Simulation summary

With r²SCAN+rVV10, we obtain for a free-standing (110) film of 8 cation layers cut from cubic (fluorite, Fm-3m) CeO2 (with 2 NH3 taken up on each face per 42 Å² cell) (remark: not checked against measurements) a relative change in interlayer spacing from the bulk value for cation layers 1 and 2 (layer 1 at the surface, mean of the two faces) of -10.1 %, a relative change in interlayer spacing from the bulk value for cation layers 2 and 3 (layer 1 at the surface, mean of the two faces) of 5.1 %, a relative change in interlayer spacing from the bulk value for cation layers 3 and 4 (layer 1 at the surface, mean of the two faces) of -2.5 % and a relative change in interlayer spacing from the bulk value for cation layers 4 and 5 (layer 1 at the surface, mean of the two faces) of 1.9 %.
With r²SCAN+rVV10, we obtain for an isolated TiO2(001) slab of 2 cation planes built from the α-PbO2-like Pbcn phase (4.5 x 5.5 x 4.9 Å reference cell for hkl, uncovered surfaces) (remark: this method missed its lab check; the film left that phase as it relaxed, and what it became depends on the search) a relative change in interlayer spacing from the bulk value for cation layers 1 and 2 (layer 1 at the surface, mean of the two faces) of -16.5 %.
Calculations on a free-standing (001) film of 6 cation layers cut from antipolar orthorhombic (Pbca) Hf0.5Zr0.5O2 (indexed on a 10.0 × 5.2 × 5.1 Å cell, Hf and Zr in alternate planes, with 2 × (O replaced by 2 F) on each face per 53 Å² cell) with r²SCAN+rVV10 (remark: not checked against measurements) yield a relative change in interlayer spacing from the bulk value for cation layers 1 and 2 (layer 1 at the surface, mean of the two faces) of -2.7 %, a relative change in interlayer spacing from the bulk value for cation layers 2 and 3 (layer 1 at the surface, mean of the two faces) of -0.2 % and a relative change in interlayer spacing from the bulk value for cation layers 3 and 4 (layer 1 at the surface, mean of the two faces) of -0.3 %.
With r²SCAN+rVV10, we obtain for a free-standing HfO2 slab (parent phase: polar orthorhombic Pca21, orientation: (011), cation layers: 8) (bulk P ∥ c, 1×2 cell, 3 × [OH⁻(ads) on the +P face, H⁺(ads) on the −P face] per 74 Å² cell) (remark: not checked against measurements; it may have no barrier to the lower form; only metastable) a percentage change from bulk in the separation of cation layers 1 and 2 (labelled from the positively polarised face) of -19.3 %, a percentage change from bulk in the separation of cation layers 2 and 3 (labelled from the positively polarised face) of 6.1 %, a percentage change from bulk in the separation of cation layers 3 and 4 (labelled from the positively polarised face) of -4.1 %, a percentage change from bulk in the separation of cation layers 4 and 5 (labelled from the positively polarised face) of -1.0 %, a percentage change from bulk in the separation of cation layers 5 and 6 (labelled from the positively polarised face) of 0.0 % and a percentage change from bulk in the separation of cation layers 6 and 7 (labelled from the positively polarised face) of 0.6 %.
Calculations on a freestanding (0001)-oriented film of wurtzite ZnO (P63mc, 6 cation layers thick) (2×2 cell, 1 O²⁻ added on the positive face and 1 O²⁻ removed from the negative face per 36 Å² cell) with r²SCAN+rVV10 (remark: not checked against measurements) yield a percentage change from bulk in the separation of cation layers 1 and 2 (labelled from the positively polarised face) of 0.2 %, a percentage change from bulk in the separation of cation layers 2 and 3 (labelled from the positively polarised face) of 0.1 %, a percentage change from bulk in the separation of cation layers 3 and 4 (labelled from the positively polarised face) of 0.3 %, a percentage change from bulk in the separation of cation layers 4 and 5 (labelled from the positively polarised face) of 0.3 % and a percentage change from bulk in the separation of cation layers 5 and 6 (labelled from the positively polarised face) of 0.3 %.
With r²SCAN+rVV10, we obtain for a free-standing ZrO2 slab (parent phase: polar orthorhombic Pca21, orientation: (111), cation layers: 5) (polar along c, each face carrying 1 HF per 46 Å² surface cell) (remark: not checked against measurements; it may have no barrier to the lower form; only metastable) a percentage change from bulk in the separation of cation layers 1 and 2 (labelled from the positively polarised face) of -1.5 % and a percentage change from bulk in the separation of cation layers 4 and 5 (labelled from the positively polarised face) of 0.2 %.